Computed values

Ag2Ca [Imma] | DFT (r2SCAN) | B_0: 56 GPa
CrFeZnO4 [Imma] | r2SCAN+U | B_0: 191 GPa
Sr4P3 [I-43d] | r2SCAN+rVV10 | B_0: 45 GPa
InK2RbBr4 [P2/m] | r2SCAN+rVV10 | B_0: 18 GPa
LaRhIrGa2 [P4/nmm] | DFT (r2SCAN) | B_0: 136 GPa
ZnAgPdZr [F-43m] | DFT (r2SCAN) | B_0: 136 GPa
C15 Al2Ho | DFT (r2SCAN) | B_0: 88 GPa
RhMgKCl6 [P312] | r2SCAN+rVV10 | B_0: 24 GPa
Au4Ag [C2/m] | DFT (r2SCAN) | B_0: 143 GPa
Ca4Ru6O19 [I23] | DFT (r2SCAN) | B_0: 106 GPa
Ir2ZnB [P63/mmc] | DFT (r2SCAN) | B_0: 257 GPa
SrAu2S4O16 [C2/c] | DFT (r2SCAN) | B_0: 24 GPa
PdSr2As2 [C2/m] | r2SCAN+rVV10 | B_0: 58 GPa
SnIn4Se7 [Pc] | r2SCAN+rVV10 | B_0: 24 GPa
Ba2Ga3Al5 [P-4m2] | DFT (r2SCAN) | B_0: 55 GPa
MoNbTa4 [C2/m] | DFT (r2SCAN) | B_0: 207 GPa
Ru2SrGeN [Cmcm] | DFT (r2SCAN) | B_0: 149 GPa
Nb3TaCa3N8 [R-3m] | DFT (r2SCAN) | B_0: 185 GPa
Nb2KCl11 [P-1] | r2SCAN+rVV10 | B_0: 13 GPa
GaMg4Ge3 [Pmm2] | DFT (r2SCAN) | B_0: 60 GPa
Co3Nb [R-3m] | DFT (r2SCAN) | B_0: 238 GPa
In2Mg6N [P4/mmm] | DFT (r2SCAN) | B_0: 58 GPa
Nb4TaSc [P-1] | DFT (r2SCAN) | B_0: 141 GPa
AlInMnF6 [P312] | r2SCAN+U | B_0: 40 GPa